compound, symmetry, method, remark, calculated energy gap [eV]
Cr2OSe, "P-4m2, tetragonal", DFT-r2SCAN, not the ground state, 0.00